According to HSE, a V_{C}-B_{Si} pair in 4H-silicon carbide (space group P63mc) (most stable geometry for each charge state) (remark: not checked against measurements) has a change in defect formation energy at -1.5% volumetric strain under hydrostatic deformation, charge state +1, Fermi level at the VBM of -152 meV, a change in defect formation energy at +1.5% volumetric strain under hydrostatic deformation, charge state +1, Fermi level at the VBM of 137 meV, a strain-induced shift in formation energy under -2% in-plane biaxial strain on (001), q = +1, EF = E_VBM of -639 meV, a strain-induced shift in formation energy under +2% in-plane biaxial strain on (001), q = +1, EF = E_VBM of 640 meV, a change in defect formation energy at -1% strain under uniaxial stress along [100] for charge state +1, most favorable orientation, Fermi level at the VBM of -67 meV and a change in defect formation energy at +1% strain under uniaxial stress along [100] for charge state +1, most favorable orientation, Fermi level at the VBM of 152 meV.
At the PBE0-D3(BJ)/SMD//B3LYP-D4 level, the rupture of the Si–N linkage of SiF3–NH2 (a molecular model of silicon nitride) on reaction with the F⁻ ion in water (3 additional explicit H₂O, etchant at 1 mol L⁻¹, associative reaction path) (remark: this method missed its lab check; rough, as its top isn't a saddle; ωB97M-V's Si-N barriers are far below those from measured etch rates) shows a Gibbs free energy of activation ΔG‡ at 25 °C for the greatest climb from the reactants or any previously reached minimum of 43.7 kJ/mol and a base-10 logarithm of the per-bond Eyring rate in s⁻¹ at 25 °C and an etchant concentration of 1 mol L⁻¹ of 5.1.